Simulation summary

Ba8AuN2 (C2/m) | HSEsol | electronic DOS in a window of about ±0.4 eV centered on the Fermi energy 0.706 states/eV per atom | Hill shear modulus 2.75 GPa | Young's modulus (Voigt–Reuss–Hill average) 7.43 GPa | ν<sub>H</sub> 0.348
CrAsTe (Pca21), (100) surface, 9.4 Å film | DFT-r2SCAN | ionization potential (IP) 5.0 eV
Zr<sub>2</sub>PbC MAX phase(11-20), t<sub>film</sub> = 5.1 Å | r2SCAN+SOC (remark: doubtful) | electronic DOS in a window of about ±0.2 eV centered on the Fermi energy 0.586 states/eV per atom
Pt6Cu3NiAl6 (I4mm) | EAM (force field) (remark: doubtful: it relaxed to a cell whose proportions differ from the given one's by over 8%) | shear sound speed (polycrystalline) 2.161 km/s | Debye temperature from elastic wave velocities 297.8 K